transition-state theory on HSE06-D3(BJ)//r2SCAN+rVV10 with a CCSD(T) cluster correction predicts that the reaction O-GeMe3* + H → O-GeMe2* + CH4 (ligand's removal by a hydrogen atom; following O-H* + GeMe4 → O-GeMe3* + CH4; the grafted Ge is bonded to one O of the surface) on α-cristobalite SiO$_2$(101) surface with 4.9 single silanol groups/nm² (1.63 nm² cell) (remark: not checked against measurements) has a common logarithm of the reaction rate in s⁻¹ per open site under 1 Torr of reactant gas at 100 °C of -7.7, a common logarithm of the reaction rate in s⁻¹ per open site under 1 Torr of reactant gas at 200 °C of -5.0, a common logarithm of the reaction rate in s⁻¹ per open site under 1 Torr of reactant gas at 300 °C of -3.3 and a common logarithm of the reaction rate in s⁻¹ per open site under 1 Torr of reactant gas at 400 °C of -2.1.
transition-state theory on r2SCAN+rVV10 gives the etch step CH3F(g) → CH3 (on 1 Ru) + F (on 1 Ru) (CH3F breaking its C-F bond) on clean RuO$_2$(110) (1.18 nm² cell) (remark: not checked against measurements; r2SCAN+rVV10's magnetism here may be an artefact) a log10 of the gas-surface reaction rate per open site in s⁻¹ at 1 Torr and 250 °C, gas phase as the initial state of -1.6, a log10 of the gas-surface reaction rate per open site in s⁻¹ at 1 Torr and 600 °C, gas phase as the initial state of 0.4, a common logarithm of the elementary-step rate constant in s⁻¹ at 25 °C, referenced to the adsorbed state of -8.6, a common logarithm of the elementary-step rate constant in s⁻¹ at 250 °C, referenced to the adsorbed state of 0.8 and a common logarithm of the elementary-step rate constant in s⁻¹ at 600 °C, referenced to the adsorbed state of 5.9.
transition-state theory on r2SCAN+rVV10 predicts that the reaction H2S(g) → SH* + H* (dissociative adsorption; SH goes to the In atom and H to the As atom) at a threefold atom at the trench's edge and the dimer atom that it bears (bare In and bare As) on clean InAs(001)-β2(2×4) (2.96 nm² cell) (remark: this method missed its lab check on barriers) has a common logarithm of the barrier-crossing frequency per free site, in s⁻¹, from the gas at 1 Torr and 400 °C of 2.5, a common logarithm of the barrier-crossing frequency per free site, in s⁻¹, from the gas at 1 Torr and 550 °C of 2.5, a common logarithm of the barrier-crossing frequency per free site, in s⁻¹, from the gas at 1 Torr and 700 °C of 2.6, a log k (base 10, s⁻¹) referenced to the adsorbed state, T = 400 °C of 7.9, a log k (base 10, s⁻¹) referenced to the adsorbed state, T = 550 °C of 8.8 and a log k (base 10, s⁻¹) referenced to the adsorbed state, T = 700 °C of 9.3.
transition-state theory on RPBE//r2SCAN+rVV10 predicts that the reaction N-WCl4* + N2H4 → N-WCl3(NHNH2)* + HCl (co-reactant's ligand exchange; following N-H* + WCl5 → N-WCl4* + HCl; the grafted W is bonded to one N of the surface; one surface proton has also moved) on β-Si$_3$N$_4$(0001) bearing 6.0 NH$_2$ groups and 6.0 NH groups per nm² (1.50 nm² cell) (remark: r2SCAN+rVV10 missed its lab check on barriers; a lower path may exist; this method's largest rise lies between other states) has a common logarithm of the barrier-crossing frequency per free site, in s⁻¹, from the gas at 1 Torr and 200 °C of -4.3, a common logarithm of the barrier-crossing frequency per free site, in s⁻¹, from the gas at 1 Torr and 300 °C of -3.2, a common logarithm of the barrier-crossing frequency per free site, in s⁻¹, from the gas at 1 Torr and 400 °C of -2.4, a log k (base 10, s⁻¹) referenced to the adsorbed state, T = 100 °C of 1.1, a log k (base 10, s⁻¹) referenced to the adsorbed state, T = 200 °C of 3.7 and a log k (base 10, s⁻¹) referenced to the adsorbed state, T = 300 °C of 5.4.
transition-state theory on r2SCAN+rVV10 predicts that the etch step CHF3(g) → CHF2 (on 1 Ge) + F (on 1 Si) (CHF3 breaking its C-F bond) on Si$_{0.5}$Ge$_{0.5}$(100)-p(2×2) buckled-dimer surface, no adsorbates (1.22 nm² cell) (remark: not checked against measurements; one random arrangement of the alloy) has a log10 of the elementary-step rate per free surface site in s⁻¹ from the gas at p = 1 Torr and T = 25 °C of -3.2, a log10 of the elementary-step rate per free surface site in s⁻¹ from the gas at p = 1 Torr and T = 250 °C of -1.1, a log10 of the elementary-step rate per free surface site in s⁻¹ from the gas at p = 1 Torr and T = 600 °C of 0.3, a decadic logarithm of the barrier-crossing rate constant in s⁻¹ from the adsorbed state at 25 °C of 3.3, a decadic logarithm of the barrier-crossing rate constant in s⁻¹ from the adsorbed state at 250 °C of 6.8 and a decadic logarithm of the barrier-crossing rate constant in s⁻¹ from the adsorbed state at 600 °C of 8.8.
transition-state theory on HSE06-D3(BJ)//r2SCAN+rVV10 gives the reaction GeH3SiH3(g) + H* → GeH3* + SiH4(g) (exchange with a surface group; the molecule's Ge atom gives one of its own H atoms to the leaving group, and takes the surface's) at a surface Si atom on H-covered Si(001)-2×1 (2.36 nm² cell) (remark: not checked against measurements) a common logarithm of the reaction rate in s⁻¹ per open site under 1 Torr of reactant gas at 400 °C of -6.4, a common logarithm of the reaction rate in s⁻¹ per open site under 1 Torr of reactant gas at 600 °C of -4.3, a common logarithm of the reaction rate in s⁻¹ per open site under 1 Torr of reactant gas at 800 °C of -2.9, a common logarithm of the reaction rate in s⁻¹ per open site under 1 Torr of reactant gas at 1000 °C of -2.0, a decadic logarithm of the unimolecular rate constant (s⁻¹) for reaction of the adsorbed complex at 400 °C of 1.0 and a decadic logarithm of the unimolecular rate constant (s⁻¹) for reaction of the adsorbed complex at 600 °C of 3.8.
transition-state theory on r2SCAN+rVV10 gives the etch step (*Ge)GeF3 + Br(g) → *Ge• + GeBrF3(g) (Br• breaking the last Ge-Ge back bond; once the site has reacted with 2 F2) on Ge(110) with one F on each top Ge atom (1.36 nm² cell) (remark: this method missed its lab check on barriers; semilocal DFT tends to lower or remove radicals' barriers; without the halogen atom's spin-orbit coupling) a log10 of the gas-surface reaction rate per open site in s⁻¹ at 1 Torr and 25 °C, gas phase as the initial state of 2.3, a log10 of the gas-surface reaction rate per open site in s⁻¹ at 1 Torr and 250 °C, gas phase as the initial state of 3.1 and a log10 of the gas-surface reaction rate per open site in s⁻¹ at 1 Torr and 600 °C, gas phase as the initial state of 3.5.
transition-state theory on RPBE//r2SCAN+rVV10 gives the etch step *Al + *OH + HF(g) → *Al-F + H2O(g) (HF turning OH into H2O) on OH-terminated a-Al$_2$O$_3$, 7.2 OH/nm² (1.11 nm² cell) (remark: not checked against measurements; a barrierless path may exist; one patch of a glass that a learned potential made; other bonds change too; the products lie above the transition state; the surface is metastable, as it has a lower form) a log10 of the gas-surface reaction rate per open site in s⁻¹ at 1 Torr and 600 °C, gas phase as the initial state of 1.7, a common logarithm of the elementary-step rate constant in s⁻¹ at 25 °C, referenced to the adsorbed state of 3.9, a common logarithm of the elementary-step rate constant in s⁻¹ at 250 °C, referenced to the adsorbed state of 7.2 and a common logarithm of the elementary-step rate constant in s⁻¹ at 600 °C, referenced to the adsorbed state of 8.9.
transition-state theory on RPBE//r2SCAN+rVV10 predicts that the reaction AsH3(g) → AsH2* + H* (dissociative adsorption; AsH2 goes to the Ga atom and H to the As atom) at two bonded surface atoms (bare Ga and bare As) on clean (110) surface of In$_{0.5}$Ga$_{0.5}$As (1.46 nm² cell) (remark: r2SCAN+rVV10 missed its lab check on barriers; one random arrangement of the alloy) has a common logarithm of the barrier-crossing frequency per free site, in s⁻¹, from the gas at 1 Torr and 400 °C of -5.0, a common logarithm of the barrier-crossing frequency per free site, in s⁻¹, from the gas at 1 Torr and 550 °C of -3.5 and a common logarithm of the barrier-crossing frequency per free site, in s⁻¹, from the gas at 1 Torr and 700 °C of -2.4.
transition-state theory on HSE06-D3(BJ)//r2SCAN+rVV10 with a CCSD(T) cluster correction gives the etch step (*C)2(*CH)CH + CH3(g) → (*C)2(*CH)C• + CH4(g) (CH3• taking H) on diamond(100)-(2×1), with one H on each dimer atom (1.01 nm² cell) (remark: this method missed its lab check on barriers; semilocal DFT tends to lower or remove radicals' barriers) a log10 of the elementary-step rate per free surface site in s⁻¹ from the gas at p = 1 Torr and T = 25 °C of -4.8, a log10 of the elementary-step rate per free surface site in s⁻¹ from the gas at p = 1 Torr and T = 250 °C of -1.2, a log10 of the elementary-step rate per free surface site in s⁻¹ from the gas at p = 1 Torr and T = 600 °C of 1.0 and a decadic logarithm of the barrier-crossing rate constant in s⁻¹ from the adsorbed state at 25 °C of 1.2.
transition-state theory on HSE06-D3(BJ)//r2SCAN+rVV10 gives the ligand transfer F* + BBr3 → Br* + BFBr2, which hands Br to a top Zr atom (originally bonded to 5 F and 3 O) on fluorine-terminated m-ZrO$_2$(-111) with a F surface density of 18.0 nm⁻² (1.33 nm² cell) (remark: r2SCAN+rVV10 missed its lab check on barriers; a higher saddle may lie on the way; the starting site has a lower form; the surface is metastable, as it has a lower form) a log10 of the gas-surface reaction rate per open site in s⁻¹ at 1 Torr and 150 °C, gas phase as the initial state of 1.9, a log10 of the gas-surface reaction rate per open site in s⁻¹ at 1 Torr and 250 °C, gas phase as the initial state of 1.7, a log10 of the gas-surface reaction rate per open site in s⁻¹ at 1 Torr and 350 °C, gas phase as the initial state of 1.6, a common logarithm of the elementary-step rate constant in s⁻¹ at 150 °C, referenced to the adsorbed state of 6.6, a common logarithm of the elementary-step rate constant in s⁻¹ at 250 °C, referenced to the adsorbed state of 7.6 and a common logarithm of the elementary-step rate constant in s⁻¹ at 350 °C, referenced to the adsorbed state of 8.4.
transition-state theory on r2SCAN+rVV10 predicts that the etch step (*Si)3CH + HF(g) → (*Si)3CF + H2(g) (HF replacing H) on 4H-SiC(000-1) slab whose top-layer C atoms are each capped with a single H (0.98 nm² cell) (remark: this method missed its lab check on barriers; on the hexagonally stacked one of this polytype's two terraces) has a log10 of the elementary-step rate per free surface site in s⁻¹ from the gas at p = 1 Torr and T = 25 °C of -56.9, a log10 of the elementary-step rate per free surface site in s⁻¹ from the gas at p = 1 Torr and T = 250 °C of -30.7, a log10 of the elementary-step rate per free surface site in s⁻¹ from the gas at p = 1 Torr and T = 600 °C of -16.6, a decadic logarithm of the barrier-crossing rate constant in s⁻¹ from the adsorbed state at 25 °C of -51.4 and a decadic logarithm of the barrier-crossing rate constant in s⁻¹ from the adsorbed state at 250 °C of -24.0.
transition-state theory on rev-vdW-DF2//r2SCAN+rVV10 gives the ligand transfer F* + SiCl2(CH3)2 → Cl* + SiFCl(CH3)2, which hands Cl to a top Zr atom (originally bonded to 6 F) on β-ZrF$_4$ (-111) facet (1.80 nm² cell) (remark: r2SCAN+rVV10 missed its lab check on barriers; the barrier may be largely the molecule's release from another site) a log10 of the gas-surface reaction rate per open site in s⁻¹ at 1 Torr and 150 °C, gas phase as the initial state of -6.1, a log10 of the gas-surface reaction rate per open site in s⁻¹ at 1 Torr and 250 °C, gas phase as the initial state of -4.9, a log10 of the gas-surface reaction rate per open site in s⁻¹ at 1 Torr and 350 °C, gas phase as the initial state of -4.1, a common logarithm of the elementary-step rate constant in s⁻¹ at 150 °C, referenced to the adsorbed state of 0.6, a common logarithm of the elementary-step rate constant in s⁻¹ at 250 °C, referenced to the adsorbed state of 2.7 and a common logarithm of the elementary-step rate constant in s⁻¹ at 350 °C, referenced to the adsorbed state of 4.2.
transition-state theory on HSE06-D3(BJ)//r2SCAN+rVV10 predicts that the ligand transfer F* + SiH2Cl2 → Cl* + SiH2FCl, which hands Cl to a top Zn atom (originally bonded to 4 F and 1 O) on fluorinated (10-10)-oriented wurtzite ZnO, fluorine areal density 11.9×10¹⁴ cm⁻² (1.34 nm² cell) (remark: r2SCAN+rVV10 missed its lab check on barriers; the surface is metastable, as it has a lower form) has a log10 of the gas-surface reaction rate per open site in s⁻¹ at 1 Torr and 150 °C, gas phase as the initial state of 0.6, a log10 of the gas-surface reaction rate per open site in s⁻¹ at 1 Torr and 250 °C, gas phase as the initial state of 0.6, a log10 of the gas-surface reaction rate per open site in s⁻¹ at 1 Torr and 350 °C, gas phase as the initial state of 0.7, a common logarithm of the elementary-step rate constant in s⁻¹ at 150 °C, referenced to the adsorbed state of 5.7, a common logarithm of the elementary-step rate constant in s⁻¹ at 250 °C, referenced to the adsorbed state of 6.8 and a common logarithm of the elementary-step rate constant in s⁻¹ at 350 °C, referenced to the adsorbed state of 7.6.
transition-state theory on RPBE//r2SCAN+rVV10 predicts that the reaction H2O(g) + CH3* → OH* + CH4(g) (exchange with a surface group; the molecule's H atom bonds to the surface group's C atom, and the rest of the molecule stays on the surface) at a surface In atom on otherwise clean InN(10-10) surface (a neighbouring N bears H, 1.61 nm² cell) (remark: not checked against measurements) has a common logarithm of the barrier-crossing frequency per free site, in s⁻¹, from the gas at 1 Torr and 400 °C of -1.1, a common logarithm of the barrier-crossing frequency per free site, in s⁻¹, from the gas at 1 Torr and 550 °C of -0.4, a common logarithm of the barrier-crossing frequency per free site, in s⁻¹, from the gas at 1 Torr and 700 °C of 0.1, a log k (base 10, s⁻¹) referenced to the adsorbed state, T = 400 °C of 7.0, a log k (base 10, s⁻¹) referenced to the adsorbed state, T = 550 °C of 8.1 and a log k (base 10, s⁻¹) referenced to the adsorbed state, T = 700 °C of 8.8.
transition-state theory on RPBE//r2SCAN+rVV10 predicts that the ligand transfer F* + HCOOH → HCOO* + HF, which hands HCOO to a top La atom (originally bonded to 9 F) on LaF$_3$(0001) slab (1.33 nm² cell) (remark: r2SCAN+rVV10 missed its lab check on barriers; a lower path may exist; the products lie above the transition state; the saddle may be that of another motion) has a log10 of the gas-surface reaction rate per open site in s⁻¹ at 1 Torr and 150 °C, gas phase as the initial state of -4.5, a log10 of the gas-surface reaction rate per open site in s⁻¹ at 1 Torr and 250 °C, gas phase as the initial state of -3.5, a log10 of the gas-surface reaction rate per open site in s⁻¹ at 1 Torr and 350 °C, gas phase as the initial state of -2.9, a common logarithm of the elementary-step rate constant in s⁻¹ at 150 °C, referenced to the adsorbed state of 3.6, a common logarithm of the elementary-step rate constant in s⁻¹ at 250 °C, referenced to the adsorbed state of 5.2 and a common logarithm of the elementary-step rate constant in s⁻¹ at 350 °C, referenced to the adsorbed state of 6.3.
transition-state theory on HSE06-D3(BJ)//r2SCAN+rVV10 predicts that the reaction SiHCl3(g) → SiHCl2* + Cl* (dissociative adsorption; SiHCl2 goes to the Ge atom and Cl to the B atom) at the two atoms of one dimer (bare Ge and bare B) on otherwise hydrogen-covered germanium (001)-(2×1) surface (2.56 nm² cell) (remark: r2SCAN+rVV10 missed its lab check on barriers) has a common logarithm of the barrier-crossing frequency per free site, in s⁻¹, from the gas at 1 Torr and 300 °C of 1.3, a common logarithm of the barrier-crossing frequency per free site, in s⁻¹, from the gas at 1 Torr and 400 °C of 1.2, a common logarithm of the barrier-crossing frequency per free site, in s⁻¹, from the gas at 1 Torr and 500 °C of 1.2, a log k (base 10, s⁻¹) referenced to the adsorbed state, T = 300 °C of 7.9, a log k (base 10, s⁻¹) referenced to the adsorbed state, T = 400 °C of 8.4 and a log k (base 10, s⁻¹) referenced to the adsorbed state, T = 500 °C of 8.8.
transition-state theory on ωB97M-V//r2SCAN+rVV10 gives the reaction O-H* + SnBr4 → O-SnBr3* + HBr (first ligand exchange) on hydroxylated rutile SnO$_2$(110) with 4.7 terminal OH and 4.7 bridging OH per nm² (1.29 nm² cell) (remark: r2SCAN+rVV10 missed its lab check on barriers; a lower path may exist; sensitive to the slab's thickness) a common logarithm of the barrier-crossing frequency per free site, in s⁻¹, from the gas at 1 Torr and 100 °C of -5.8, a common logarithm of the barrier-crossing frequency per free site, in s⁻¹, from the gas at 1 Torr and 200 °C of -4.6, a common logarithm of the barrier-crossing frequency per free site, in s⁻¹, from the gas at 1 Torr and 300 °C of -3.7, a common logarithm of the barrier-crossing frequency per free site, in s⁻¹, from the gas at 1 Torr and 400 °C of -3.1, a log k (base 10, s⁻¹) referenced to the adsorbed state, T = 100 °C of -1.0 and a log k (base 10, s⁻¹) referenced to the adsorbed state, T = 200 °C of 1.9.
transition-state theory on RPBE//r2SCAN+rVV10 predicts that the reaction O-H* + InMe3 → O-InMe2* + CH4 (first ligand exchange) on hydroxylated monoclinic HfO2(-111), with 2.3 terminal OH and 2.3 bridging OH per nm² (1.31 nm² cell) (remark: r2SCAN+rVV10 missed its lab check on barriers) has a common logarithm of the barrier-crossing frequency per free site, in s⁻¹, from the gas at 1 Torr and 100 °C of -15.9, a common logarithm of the barrier-crossing frequency per free site, in s⁻¹, from the gas at 1 Torr and 200 °C of -12.8, a common logarithm of the barrier-crossing frequency per free site, in s⁻¹, from the gas at 1 Torr and 300 °C of -10.8 and a common logarithm of the barrier-crossing frequency per free site, in s⁻¹, from the gas at 1 Torr and 400 °C of -9.3.
transition-state theory on r2SCAN+rVV10 gives the reaction C3H8(g) → CH(CH3)2* + H* (dissociative adsorption; CH(CH3)2 goes to the Al adatom and H to the N rest atom) at an adatom and the nearest rest atom (bare Al and bare N) on AlN (000-1) surface, 2×2, Al adatoms, otherwise adsorbate-free (1.00 nm² cell) (remark: this method missed its lab check on barriers) a common logarithm of the barrier-crossing frequency per free site, in s⁻¹, from the gas at 1 Torr and 1100 °C of 0.3, a common logarithm of the barrier-crossing frequency per free site, in s⁻¹, from the gas at 1 Torr and 1350 °C of 0.6, a common logarithm of the barrier-crossing frequency per free site, in s⁻¹, from the gas at 1 Torr and 1600 °C of 0.9, a log k (base 10, s⁻¹) referenced to the adsorbed state, T = 1100 °C of 9.0, a log k (base 10, s⁻¹) referenced to the adsorbed state, T = 1350 °C of 9.6 and a log k (base 10, s⁻¹) referenced to the adsorbed state, T = 1600 °C of 10.0.
transition-state theory on HSE06-D3(BJ)//r2SCAN+rVV10 gives the reaction PH3(g) → PH2* + H* (dissociative adsorption; PH2 goes to the Ga atom and H to the N atom) at two bonded surface atoms (bare Ga and bare N) on clean (110) surface of GaAs (1.35 nm² cell) (remark: r2SCAN+rVV10 missed its lab check on barriers) a common logarithm of the barrier-crossing frequency per free site, in s⁻¹, from the gas at 1 Torr and 400 °C of 1.9, a common logarithm of the barrier-crossing frequency per free site, in s⁻¹, from the gas at 1 Torr and 550 °C of 2.1, a common logarithm of the barrier-crossing frequency per free site, in s⁻¹, from the gas at 1 Torr and 700 °C of 2.3, a log k (base 10, s⁻¹) referenced to the adsorbed state, T = 400 °C of 5.5, a log k (base 10, s⁻¹) referenced to the adsorbed state, T = 550 °C of 6.8 and a log k (base 10, s⁻¹) referenced to the adsorbed state, T = 700 °C of 7.7.
transition-state theory on r2SCAN+rVV10 gives the etch step Br2(g) → Br (on 1 S) + Br (on 2 Zn) (Br2 breaking its Br-Br bond) on bare zinc-blende ZnS(110) (1.22 nm² cell) (remark: not checked against measurements; a lower path may exist) a log10 of the gas-surface reaction rate per open site in s⁻¹ at 1 Torr and 600 °C, gas phase as the initial state of 4.4, a common logarithm of the elementary-step rate constant in s⁻¹ at 25 °C, referenced to the adsorbed state of 5.5, a common logarithm of the elementary-step rate constant in s⁻¹ at 250 °C, referenced to the adsorbed state of 8.7 and a common logarithm of the elementary-step rate constant in s⁻¹ at 600 °C, referenced to the adsorbed state of 10.3.
transition-state theory on RPBE//r2SCAN+rVV10 predicts that the etch step CH2F2(g) → CH2F (on 1 P) + F (on 1 Ga) (CH2F2 breaking its C-F bond) on bare GaP(110) (1.25 nm² cell) (remark: not checked against measurements) has a log10 of the gas-surface reaction rate per open site in s⁻¹ at 1 Torr and 25 °C, gas phase as the initial state of -18.9, a log10 of the gas-surface reaction rate per open site in s⁻¹ at 1 Torr and 250 °C, gas phase as the initial state of -10.1 and a log10 of the gas-surface reaction rate per open site in s⁻¹ at 1 Torr and 600 °C, gas phase as the initial state of -5.2.
transition-state theory on r2SCAN+rVV10 predicts that the ligand transfer F* + BBr3 → Br* + BFBr2, which hands Br to a top Al atom (originally bonded to 6 F) on six-coordinate site of α-AlF$_3$(01-12) (1.92 nm² cell) (remark: this method missed its lab check on barriers; the products lie above the transition state) has a log10 of the gas-surface reaction rate per open site in s⁻¹ at 1 Torr and 350 °C, gas phase as the initial state of 4.0, a common logarithm of the elementary-step rate constant in s⁻¹ at 150 °C, referenced to the adsorbed state of 5.7, a common logarithm of the elementary-step rate constant in s⁻¹ at 250 °C, referenced to the adsorbed state of 7.2 and a common logarithm of the elementary-step rate constant in s⁻¹ at 350 °C, referenced to the adsorbed state of 8.1.